{"formula": "a-InGaZnO (In:Ga:Zn = 1:4:1)", "case": "Zn atom (with a share of the trapped electrons; neighbours O at 1.96, 1.99 and 2.04 Å; nearest metal Ga at 2.39 Å; 4.61 Å from the defect) at an O vacancy holding one H (charge -1; as H on metal; the missing O was bonded to 1 In, 1 Ga and 2 Zn; nearest metals Zn at 1.9 Å, Zn at 2.0 Å, Ga at 2.2 Å, In at 2.2 Å and Ga at 3.4 Å)", "xc": "DFT (r2SCAN)", "remark": "a learned potential made the glass; metals trap two of the electrons, and in HSE06 such forms are almost never as stable as charge +1; includes a lasting rearrangement of the glass", "gain of s electrons in the atom's sphere (relative to the same atom without the defect)": 0.05}
{"formula": "amorphous Ga-Zn oxide (Ga:Zn = 1:1)", "case": "Zn atom (with a share of the trapped electrons; neighbours O at 1.93, 2.01 and 2.05 Å; nearest metal Ga at 2.50 Å; 2.74 Å from the defect) at interstitial H (charge -1; as a hydroxyl; nearest metals Zn at 2.4 Å, Zn at 2.4 Å, Zn at 2.6 Å, Zn at 2.7 Å and Zn at 3.2 Å)", "xc": "DFT (r2SCAN)", "remark": "a learned potential made the glass; metals trap two of the electrons; includes a lasting rearrangement of the glass", "gain of s electrons in the atom's sphere (relative to the same atom without the defect)": 0.05}